{"formula": "LaMnSbO6", "sg": "P312", "case": "neutral Cu interstitial, 27-atom cell", "xc": "DFT (PBEsol)", "net spin moment of the cell [μB]": 8, "largest spin moment on one atom [μB]": 2.316}
{"formula": "(1 0 0)-oriented FeCuAl surface", "sg": "P4/nmm, no. 129", "case": "4.4 Å film", "xc": "DFT (PBEsol)", "work function [eV]": 4.15}
{"formula": "Cu3Ni3Sn2", "sg": "Pm", "xc": "MACE-MPA-0 (machine-learned potential)", "formation energy [eV per atom]": -0.09}
{"formula": "TiMnIr2Co2Al2", "sg": "P-4m2", "case": "neutral Ti-on-Al antisite (site 2 of 2), 32-atom cell", "xc": "r2SCAN meta-GGA", "density of states within about 0.4 eV of the Fermi level [states/eV per atom]": 0.199, "spin polarisation near the Fermi level [%]": 84.40, "net spin moment of the cell [μB]": 21, "largest spin moment on one atom [μB]": 3.485}
{"formula": "TiCoNiCu", "sg": "P4mm, no. 99", "xc": "EAM (force field)", "elastic constant C11 [GPa]": 125.7, "elastic constant C12 [GPa]": 134.6, "elastic constant C13 [GPa]": 116.0, "elastic constant C33 [GPa]": 150.0, "elastic constant C44 [GPa]": 84.90}
{"formula": "LaCo4Al", "sg": "P-6m2", "case": "Sr substituting for La, 1 in 6", "xc": "DFT (PBEsol)", "density of states within about 0.4 eV of the Fermi level [states/eV per atom]": 1.173, "spin polarisation near the Fermi level [%]": -55.82, "net spin moment of the cell [μB]": 24.58, "largest spin moment on one atom [μB]": 1.470}
{"formula": "TiSe2", "case": "thin (001)-oriented layer, about 8 Å thick", "xc": "HSE06 hybrid DFT", "electron affinity [eV]": 5.34}
{"formula": "(1 1 0)-oriented Sc3GaO surface", "sg": "Cmcm, no. 63", "case": "12.7 Å film", "xc": "DFT-LDA", "work function [eV]": 2.51}
{"formula": "In3Ga5P8", "sg": "Amm2", "xc": "HSE06 hybrid DFT", "calculated widest gap near the Fermi level [eV]": 1.955, "calculated gap between filled and empty levels [eV]": 1.955}
{"formula": "Sr2NF", "case": "thin (001)-oriented layer, about 13 Å thick, with Cl for the outermost F", "xc": "HISS+SOC", "ionization energy [eV]": 3.90}
{"formula": "BaRuZnP", "sg": "P4/nmm", "xc": "PET-OMAD-S (machine-learned potential)", "shear modulus (Hill average) [GPa]": 20.30, "Young's modulus (Hill average) [GPa]": 53.62, "elastic constant C11 [GPa]": 116.1, "elastic constant C12 [GPa]": 35.59, "elastic constant C13 [GPa]": 27.38, "elastic constant C33 [GPa]": 60.48}
{"formula": "SnSi4C3Ge2", "sg": "Imm2, no. 44", "case": "nanosheet, 1 layer", "xc": "PET-OMat-S (machine-learned potential)", "remark": "doubtful: it includes the strain energy of another functional's geometry", "formation energy [eV per atom]": 0.25}